First-principles data

Q: What does GGA-PBEsol give for Cr3WSi8 (C222) (remark: doubtful: the cell and its end members may not have kept one structure)?
A: The ΔH_mix relative to CrSi2 (Fddd) and WSi2 (Fddd) is 16.20 meV atom⁻¹.

Task: estimate the SevenNet-l3i5 (machine-learned potential) result for Cr1 Si8 W3 (C222) (remark: doubtful: the cell and its end members may not have kept one structure).
Answer: ΔH_mix relative to CrSi2 (Fddd) and WSi2 (Fddd) 13.59 meV atom⁻¹

Q: What does GGA-PBEsol give for CrWSi4 (F222) (remark: doubtful: the cell and its end members may not have kept one structure)?
A: The ΔH_mix relative to CrSi2 (Fddd) and WSi2 (Fddd) is 28.70 meV atom⁻¹.